Simulation summary

Sc4BBr2Cl3 (#12) by DFT (r2SCAN) -> imaginary part of the interband dielectric function at 3 eV 2.6, imaginary part of the interband dielectric function at 5 eV 2.4
IrZn6 (#225) by DFT (r2SCAN) -> imaginary part of the interband dielectric function at 3 eV 17, imaginary part of the interband dielectric function at 5 eV 8.7
BaZn2 (#15) by DFT (r2SCAN) -> imaginary part of the interband dielectric function at 0.5 eV 69, imaginary part of the interband dielectric function at 0.75 eV 54, imaginary part of the interband dielectric function at 1 eV 33, imaginary part of the interband dielectric function at 1.25 eV 20, imaginary part of the interband dielectric function at 1.5 eV 14, imaginary part of the interband dielectric function at 2 eV 17
Ba4RhO6 (#139) by DFT (r2SCAN) -> imaginary part of the interband dielectric function at 0.5 eV 0.05, imaginary part of the interband dielectric function at 0.75 eV 0.02, imaginary part of the interband dielectric function at 1 eV 0.17, imaginary part of the interband dielectric function at 1.25 eV 0.91, imaginary part of the interband dielectric function at 1.5 eV 1.6, imaginary part of the interband dielectric function at 2 eV 2.2
ScMnCoGe2 (#119) by DFT (r2SCAN) -> imaginary part of the interband dielectric function at 3 eV 12, imaginary part of the interband dielectric function at 5 eV 8.8
Ti4NiRh3 (#123) by DFT (r2SCAN) -> imaginary part of the interband dielectric function at 0.5 eV 63, imaginary part of the interband dielectric function at 0.75 eV 35, imaginary part of the interband dielectric function at 1 eV 28, imaginary part of the interband dielectric function at 1.25 eV 28, imaginary part of the interband dielectric function at 1.5 eV 24, imaginary part of the interband dielectric function at 2 eV 14
Y2Cu4Zn3Al (#115) by DFT (r2SCAN) -> imaginary part of the interband dielectric function at 3 eV 6.6, imaginary part of the interband dielectric function at 5 eV 6.5
Ca3Ni2Cu2As4 (#164) by DFT (r2SCAN) -> imaginary part of the interband dielectric function at 3 eV 8.8, imaginary part of the interband dielectric function at 5 eV 7.5
Ti2NiIrCu2Al2 (#115) by DFT (r2SCAN) -> imaginary part of the interband dielectric function at 3 eV 14, imaginary part of the interband dielectric function at 5 eV 11
Rb2In7Bi (#115) by DFT (r2SCAN) -> imaginary part of the interband dielectric function at 0.5 eV 45, imaginary part of the interband dielectric function at 0.75 eV 25, imaginary part of the interband dielectric function at 1 eV 21, imaginary part of the interband dielectric function at 1.25 eV 19, imaginary part of the interband dielectric function at 1.5 eV 15, imaginary part of the interband dielectric function at 2 eV 20
Ni2GaSi (#123) by DFT (r2SCAN) -> imaginary part of the interband dielectric function at 0.5 eV 25, imaginary part of the interband dielectric function at 0.75 eV 19, imaginary part of the interband dielectric function at 1 eV 21, imaginary part of the interband dielectric function at 1.25 eV 20, imaginary part of the interband dielectric function at 1.5 eV 20, imaginary part of the interband dielectric function at 2 eV 18
Sc3Ag9Zn2 (Immm) by DFT (r2SCAN) -> imaginary part of the interband dielectric function at 3 eV 10, imaginary part of the interband dielectric function at 5 eV 5.8